Simulation summary

At the PBEsol on r2SCAN+rVV10 geometries level, an antipolar Pbca ZrO2 (001) slab in vacuum (6 cation layers) (orientation given for a 10.1 × 5.3 × 5.1 Å bulk cell, uncapped, lanthanum doping in the second cation plane, 2 La in place of Zr with 1 oxygen vacancy per 53 Å² cell) (remark: the same calculation in r2SCAN+rVV10 missed its lab check; the doped film is only metastable with the dopants in the middle) shows a segregation energy E_seg relative to the centre of the film (negative if favourable) of -0.662 eV per La.